Within r2SCAN, the substitutional Ta-S pair (both on Cu sites) in Cu (copper) in No. 225 (108-site supercell, 3.94 Å apart on lattice sites 3.57 Å apart, no shared host neighbours) is found to have a minimum S-Cu distance of 2.38 Å and an off-centre shift of sulfur relative to its lattice site of 0.32 Å.